LuRuB2 (Pnma, #62), r2SCAN structure, axes b < a < c / hybrid DFT (HSE06) / ⟨v_F⟩: 2.59 ×10⁵ m/s
SiH2FBr⁻(g) → SiH2Br⁻(g) + F(g) / ωB97M-V//ωB97X-D3(BJ) (remark: not checked against measurements) / 0 K dissociation energy: 4.53 eV
amorphous InGaZnO4 quenched at 270 K/ps, O atom (neighbours Ga at 1.84 Å (which has 4 O), Zn at 1.96 Å (4 O), In at 2.15 Å (4 O); 2.68 Å from the defect) at an O vacancy (charge +1; the missing O was bonded to 2 In and 1 Ga; nearest metals In at 1.1 Å, In at 2.4 Å, Ga at 2.9 Å, Ga at 3.3 Å and Zn at 3.7 Å) / LAK on r²SCAN geometries (remark: not checked against measurements; a learned potential made the glass; the structure isn't a minimum in HSE06; this form is never the stable one in HSE06) / ¹⁷O Fermi contact term: -79.0 MHz / ¹⁷O hyperfine principal value (smallest in magnitude): -67.0 MHz / intermediate-magnitude ¹⁷O A-tensor principal component: -67.0 MHz / ¹⁷O hyperfine tensor eigenvalue of greatest magnitude: -104 MHz
H2 precursor or reactant on a fluorinated α-Al2O3(0001) surface with 15.3 bridging fluorine atoms per nm², coverage 0.73 per nm², intact / HSE06-D3//r²SCAN+rVV10 (remark: not checked against measurements) / adsorption energy E_ads (negative = exothermic): -0.06 eV
CaF2 (Fm-3m, #225), complex of H at an interstitial site and a Ca vacancy, charge -1, atom: F with 1 H at 1.11 Å, 1 F at 2.26 Å and 3 Ca at 2.48 to 2.53 Å, 1.1 Å from the defect / DFT (r2SCAN) / ground-state partial charge on fluorine from Bader analysis: -0.81 e / Bader charge difference Δq of F (defective minus pristine crystal): 0.04 e
the reaction RuCl2(CO)3* + AlCl3* → RuCl(CO)3* + AlCl4* on Al-terminated RuAl(100) / harmonic transition-state theory on rev-vdW-DF2 (remark: this method missed its lab check on barriers; only an estimate, as no saddle converged) / log10 k_fwd (s⁻¹ per site, unit coverages) at 200 °C: 10.1 / log10 k_fwd (s⁻¹ per site, unit coverages) at 300 °C: 10.4 / log10 k_fwd (s⁻¹ per site, unit coverages) at 400 °C: 10.7 / log10(k_rev/s⁻¹) at 300 °C, per site at unit coverages: 4.7
N2 on Mo(321) / detailed balance with unit sticking on optB88-vdW//rev-vdW-DF2 (remark: the same calculation in rev-vdW-DF2 missed its lab check on binding energies) / log10 of the desorption rate constant in s⁻¹ at 200 °C: -2.1 / log10 of the desorption rate constant in s⁻¹ at 300 °C: 1.2 / log10 of the desorption rate constant in s⁻¹ at 400 °C: 3.5
solid SiH3I, molecular crystal, space group P21/c, 4 formula units per primitive cell / r²SCAN+rVV10//rev-vdW-DF2 (remark: the same calculation in rev-vdW-DF2 missed its lab check on differences between like compounds) / electronic sublimation energy (no vibrational corrections): 44.4 kJ/mol / molar sublimation enthalpy Δ_subH_m(298 K): 39.7 kJ/mol
HfSiO4 (I41/amd, #141), complex of H at an interstitial site and a substitutional N impurity at the O site, charge -1, spin 1/2, about C1 symmetry, nucleus: H with 1 N at 1.03 Å and 1 Hf at 2.39 Å, part of the defect, 2.98 Å from the atom with the most spin / DD-PBE0 on HSE06 geometries (remark: this charge is never the stable one) / isotropic component of the ¹H hyperfine tensor: 1.65 MHz / T(¹H) (A∥ = A_iso + 2T): 3.36 MHz / integrated spin magnetization in the atom's Voronoi volume: 0.013 electrons
Ta-terminated rock-salt TaN(111) / MnP-type NiSi(010) junction, listed from the bottom up, matched at 10:3 surface cells, strained by up to 1.7%, each crystal's close-packed rows turned from the last one's by 7° / DFT-PBEsol (remark: the same calculation in r2SCAN missed its lab check; an idealized interface; a lower structure may exist) / adhesion work W_a of NiSi on underlying TaN: 4.48 J/m^2
the reaction Ti(N(CH3)2)3Cp(g) + 2/3 Si3H8(g) → TiSi2(s) + 3 CH3NCH2(g) + 5/2 C2H4(g) + 5/3 H2(g) / ωB97M(2) with measured sublimation enthalpies and rev-vdW-DF2's formation energy of the solid (remark: the same calculation in ωB97M-V missed its lab check) / 298 K reaction enthalpy: 3.09 eV
Lu5Si3C (P63/mcm, #193), r2SCAN structure / r²SCAN + spin-orbit coupling + Boltzmann transport with a constant mean free path (remark: the same calculation in r2SCAN missed its lab check; so anisotropic that a polycrystal's value can lie far from the mean) / Hall carrier concentration n_H at 295 K (from the magnitude of the mean R_H): 1.15 ×10²² cm⁻³ / μ_Hall/ℓ (T = 295 K, MFP ℓ in nm): 1.98 cm²/(V s)
Si(100)-(2×1) with the dangling bond of every dimer atom saturated by one H, surface Si atom (bonded to 3 Si, and to Si of the adsorbate; 0.1 Å above the adsorbate-free surface's top heavy atom) beside the adsorbed product of the step Si-H* + SiH(NMe2)3 → Si-SiH(NMe2)2* + HNMe2, coverage 0.85 per nm² / r²SCAN+rVV10 (remark: the product may have lower forms) / shortest Si–Si bond length: 2.36 Å / length of the longest silicon–silicon bond: 2.42 Å / length of the Si–Si bond to the adsorbate: 2.36 Å
bare (0001) face of ruthenium, reaction [C6H5N]H* + Ti(NMe2)4 → [C6H5N]Ti(NMe2)3* + HNMe2 (Ti(NMe2)4 = tetrakis(dimethylamido)titanium) at a full inhibitor layer of aniline (bound by aniline → C6H6N* + ½ H2; 1.9 per nm²), 1.57 nm² cell / optB88-vdW//r²SCAN+rVV10 (remark: not checked against measurements) / TS energy relative to separated reactants: -0.44 eV / reaction barrier from the adsorbed state: 0.66 eV / energy of the adsorbed products relative to the separated reactants: -1.18 eV / ΔE_rxn (separated reactants → separated products): -0.70 eV
heterostructure of monolayer MoS2 on polar monolayer CuInP2S6, 2×2 on 1×1 cells, the polar layer strained to fit, the polar layer's dipole away from MoS2, which lies on its side without the Cu / HSE06 on r²SCAN+rVV10 geometries (remark: not checked against measurements) / E_VBM(MoS2) − E_VBM(polar layer): 0.808 eV / valence band edge E_v of MoS2 referenced to the vacuum level beneath the polar layer: -5.851 eV / conduction band offset of MoS2 relative to the polar layer: 0.608 eV / MoS2 CBM referenced to the vacuum level on the polar-layer side: -3.696 eV
gas-phase oxidative addition Mo(CH2CHCH2)Cp(CO) + CH3CH2I → Mo(CH2CHCH2)(C2H5)CpI(CO) / ωB97X-D3(BJ) / activation entropy at 298 K and 1 bar relative to the separated reactants on the singlet surface: -196.1 J/(mol K) / zero-point vibrational energy contribution to the enthalpy of activation from separated reactants along the singlet path: 3.8 kJ/mol